Computed values

At the AMSET without the carriers' screening of phonons (r²SCAN's bands fitted to HSE06's, with spin-orbit coupling) level, tetragonal In₂RbSe₄Tl [P4/nbm] (temperature: 600, bands: hse06, carriers: electrons, doping: 19) shows a mobility of electrons at 600 K by AMSET of 19 cm²/(V s), a mobility of electrons at 600 K by AMSET along the second-best axis of 16 cm²/(V s), a share of polar phonons in the pure crystal's scattering of electrons at 600 K of 99 %, a rate at which polar phonons scatter electrons in the pure crystal at 600 K of 319.5 per ps, a mobility with 10¹⁹ electrons per cm³ at 600 K by AMSET of 18 cm²/(V s) and a conductivity with 10¹⁹ electrons per cm³ at 600 K by AMSET of 29 S/cm. According to AMSET without the carriers' screening of phonons (r²SCAN's bands fitted to HSE06's, with spin-orbit coupling), Cu3AuO2 [I4132] (temperature: 600, bands: hse06, carriers: electrons, doping: 19) has a mobility of electrons at 600 K by AMSET of 25 cm²/(V s), a mobility of electrons at 600 K by AMSET along the second-best axis of 25 cm²/(V s), a share of polar phonons in the pure crystal's scattering of electrons at 600 K of 78 %, a rate at which polar phonons scatter electrons in the pure crystal at 600 K of 65.6 per ps, a mobility with 10¹⁹ electrons per cm³ at 600 K by AMSET of 19 cm²/(V s) and a conductivity with 10¹⁹ electrons per cm³ at 600 K by AMSET of 31 S/cm. According to AMSET without the carriers' screening of phonons (r²SCAN's bands fitted to HSE06's, with spin-orbit coupling), monoclinic As₂Ba₄Pd [Cc] has a mobility of electrons at 600 K by AMSET of 4 cm²/(V s), a peak power factor with electrons at 600 K by AMSET of 5.1 μW/(cm K²), a Seebeck coefficient with 10¹⁹ electrons per cm³ at 600 K by AMSET of -462 μV/K, a peak figure of merit with electrons at 600 K for an assumed lattice of 0.28, a mobility of electrons at 600 K by AMSET along the second-best axis of 3 cm²/(V s) and a rate at which polar phonons scatter electrons in the pure crystal at 600 K of 313.9 per ps. At the AMSET without the carriers' screening of phonons (r²SCAN's bands fitted to HSE06's, with spin-orbit coupling) level, orthorhombic Cd₂RaSb₂ [Pnma] (temperature: 600, bands: hse06, carriers: electrons, doping: 19) shows a mobility of electrons at 600 K by AMSET of 79 cm²/(V s), a mobility of electrons at 600 K by AMSET along the second-best axis of 62 cm²/(V s), a share of polar phonons in the pure crystal's scattering of electrons at 600 K of 93 %, a rate at which polar phonons scatter electrons in the pure crystal at 600 K of 79.2 per ps, a mobility with 10¹⁹ electrons per cm³ at 600 K by AMSET of 71 cm²/(V s) and a conductivity with 10¹⁹ electrons per cm³ at 600 K by AMSET of 115 S/cm. At the AMSET without the carriers' screening of phonons (r²SCAN's bands fitted to HSE06's, with spin-orbit coupling) level, InS₂Tl-III [P6₃/mmc] (temperature: 600, bands: hse06, carriers: electrons, doping: 19) shows a mobility of electrons at 600 K by AMSET of 25 cm²/(V s), a mobility of electrons at 600 K by AMSET along the second-best axis of 27 cm²/(V s), a share of polar phonons in the pure crystal's scattering of electrons at 600 K of 99 %, a rate at which polar phonons scatter electrons in the pure crystal at 600 K of 197.9 per ps, a mobility with 10¹⁹ electrons per cm³ at 600 K by AMSET of 24 cm²/(V s) and a conductivity with 10¹⁹ electrons per cm³ at 600 K by AMSET of 39 S/cm. At the AMSET without the carriers' screening of phonons (r²SCAN's bands fitted to HSE06's, with spin-orbit coupling) level, Bi4CuRh4SnIr3Te3Se8 [R3] (temperature: 600, bands: hse06, carriers: electrons, doping: 19) shows a mobility of electrons at 600 K by AMSET of 68 cm²/(V s), a mobility of electrons at 600 K by AMSET along the second-best axis of 60 cm²/(V s), a share of polar phonons in the pure crystal's scattering of electrons at 600 K of 94 %, a rate at which polar phonons scatter electrons in the pure crystal at 600 K of 32.2 per ps, a mobility with 10¹⁹ electrons per cm³ at 600 K by AMSET of 61 cm²/(V s) and a conductivity with 10¹⁹ electrons per cm³ at 600 K by AMSET of 99 S/cm. According to AMSET without the carriers' screening of phonons (r²SCAN's bands fitted to HSE06's, with spin-orbit coupling), rhombohedral AsCu₃S₃ [R3c] (temperature: 600, bands: hse06, carriers: electrons, doping: 19) has a mobility of electrons at 600 K by AMSET of 42 cm²/(V s), a mobility of electrons at 600 K by AMSET along the second-best axis of 44 cm²/(V s), a share of polar phonons in the pure crystal's scattering of electrons at 600 K of 91 %, a rate at which polar phonons scatter electrons in the pure crystal at 600 K of 62.6 per ps, a mobility with 10¹⁹ electrons per cm³ at 600 K by AMSET of 33 cm²/(V s) and a conductivity with 10¹⁹ electrons per cm³ at 600 K by AMSET of 53 S/cm. According to AMSET without the carriers' screening of phonons (r²SCAN's bands fitted to HSE06's, with spin-orbit coupling), monoclinic As₂CsInSb₂ [C2] (temperature: 600, bands: hse06, carriers: electrons, doping: 19) has a mobility of electrons at 600 K by AMSET of 36 cm²/(V s), a mobility of electrons at 600 K by AMSET along the second-best axis of 45 cm²/(V s), a share of polar phonons in the pure crystal's scattering of electrons at 600 K of 93 %, a rate at which polar phonons scatter electrons in the pure crystal at 600 K of 112.4 per ps, a mobility with 10¹⁹ electrons per cm³ at 600 K by AMSET of 29 cm²/(V s) and a conductivity with 10¹⁹ electrons per cm³ at 600 K by AMSET of 47 S/cm. At the AMSET without the carriers' screening of phonons (r²SCAN's bands fitted to HSE06's, with spin-orbit coupling) level, orthorhombic Ca₂Pb [Pnma] (temperature: 600, bands: hse06, carriers: electrons, doping: 19) shows a mobility of electrons at 600 K by AMSET of 50 cm²/(V s), a mobility of electrons at 600 K by AMSET along the second-best axis of 48 cm²/(V s), a share of polar phonons in the pure crystal's scattering of electrons at 600 K of 93 %, a rate at which polar phonons scatter electrons in the pure crystal at 600 K of 78.5 per ps, a mobility with 10¹⁹ electrons per cm³ at 600 K by AMSET of 46 cm²/(V s) and a conductivity with 10¹⁹ electrons per cm³ at 600 K by AMSET of 85 S/cm. At the AMSET without the carriers' screening of phonons (r²SCAN's bands fitted to HSE06's, with spin-orbit coupling) level, CuAu2TaTe4 [P-42c] shows a mobility of electrons at 600 K by AMSET of 18 cm²/(V s), a peak power factor with electrons at 600 K by AMSET of 11.0 μW/(cm K²), a Seebeck coefficient with 10¹⁹ electrons per cm³ at 600 K by AMSET of -441 μV/K, a peak figure of merit with electrons at 600 K for an assumed lattice of 0.49, a mobility of electrons at 600 K by AMSET along the second-best axis of 21 cm²/(V s) and a rate at which polar phonons scatter electrons in the pure crystal at 600 K of 51.1 per ps. According to AMSET without the carriers' screening of phonons (r²SCAN's bands fitted to HSE06's, with spin-orbit coupling), monoclinic AgAuSe₃Si [Cc] (temperature: 600, bands: hse06, carriers: electrons, doping: 19) has a mobility of electrons at 600 K by AMSET of 28 cm²/(V s), a mobility of electrons at 600 K by AMSET along the second-best axis of 19 cm²/(V s), a share of polar phonons in the pure crystal's scattering of electrons at 600 K of 91 %, a rate at which polar phonons scatter electrons in the pure crystal at 600 K of 93.2 per ps, a mobility with 10¹⁹ electrons per cm³ at 600 K by AMSET of 23 cm²/(V s) and a conductivity with 10¹⁹ electrons per cm³ at 600 K by AMSET of 37 S/cm. At the AMSET, without screening, in r²SCAN with spin-orbit coupling level, PbSn2GeTe4 [Cm] (temperature: 600, carriers: electrons, doping: 19) shows a mobility of electrons at 600 K by AMSET of 172 cm²/(V s), a Seebeck coefficient with 10¹⁹ electrons per cm³ at 600 K by AMSET of -277 μV/K and a peak power factor with electrons at 600 K by AMSET of 31.4 μW/(cm K²). At the AMSET without the carriers' screening of phonons (r²SCAN's bands fitted to HSE06's, with spin-orbit coupling) level, Sr3LuBi3 [R3c] shows a mobility of electrons at 600 K by AMSET of 15 cm²/(V s), a peak power factor with electrons at 600 K by AMSET of 7.3 μW/(cm K²), a Seebeck coefficient with 10¹⁹ electrons per cm³ at 600 K by AMSET of -344 μV/K, a peak figure of merit with electrons at 600 K for an assumed lattice of 0.36, a mobility of electrons at 600 K by AMSET along the second-best axis of 8 cm²/(V s) and a rate at which polar phonons scatter electrons in the pure crystal at 600 K of 164.6 per ps. According to AMSET without the carriers' screening of phonons (r²SCAN's bands fitted to HSE06's, with spin-orbit coupling), tetragonal GaInTe₅ [I4̄] (temperature: 600, bands: hse06, carriers: electrons, doping: 19) has a mobility of electrons at 600 K by AMSET of 67 cm²/(V s), a mobility of electrons at 600 K by AMSET along the second-best axis of 45 cm²/(V s), a share of polar phonons in the pure crystal's scattering of electrons at 600 K of 94 %, a rate at which polar phonons scatter electrons in the pure crystal at 600 K of 76.0 per ps, a mobility with 10¹⁹ electrons per cm³ at 600 K by AMSET of 60 cm²/(V s) and a conductivity with 10¹⁹ electrons per cm³ at 600 K by AMSET of 96 S/cm. At the AMSET without the carriers' screening of phonons (r²SCAN's bands fitted to HSE06's, with spin-orbit coupling) level, Bi2Nb3Te5 [I-43m] (temperature: 600, bands: hse06, carriers: electrons, doping: 19) shows a mobility of electrons at 600 K by AMSET of 12 cm²/(V s), a mobility of electrons at 600 K by AMSET along the second-best axis of 12 cm²/(V s), a share of polar phonons in the pure crystal's scattering of electrons at 600 K of 92 %, a rate at which polar phonons scatter electrons in the pure crystal at 600 K of 34.8 per ps, a mobility with 10¹⁹ electrons per cm³ at 600 K by AMSET of 8 cm²/(V s) and a conductivity with 10¹⁹ electrons per cm³ at 600 K by AMSET of 12 S/cm. According to AMSET without the carriers' screening of phonons (r²SCAN's bands fitted to HSE06's, with spin-orbit coupling), BeGeSb2 [I-42d] has a mobility of electrons at 600 K by AMSET of 644 cm²/(V s), a peak power factor with electrons at 600 K by AMSET of 61.0 μW/(cm K²), a Seebeck coefficient with 10¹⁹ electrons per cm³ at 600 K by AMSET of -324 μV/K, a peak figure of merit with electrons at 600 K for an assumed lattice of 1.83, a mobility of electrons at 600 K by AMSET along the second-best axis of 763 cm²/(V s) and a rate at which polar phonons scatter electrons in the pure crystal at 600 K of 7.1 per ps.